Cs₃Ti₂CrF₁₂ in Amm2 by DFT-PBEsol -> cell volume per atom 17.7 Å^3/atom
TiReS₄ in P6̄m2, with the lattice vectors of TiReSe₄ by DFT-r2SCAN -> mean density of states in a window of roughly ±0.2 eV centred on E_F 0.514 states/eV per atom, spin polarization ratio near the Fermi energy 38.82 %, largest atomic spin magnetic moment 0.210 Bohr magnetons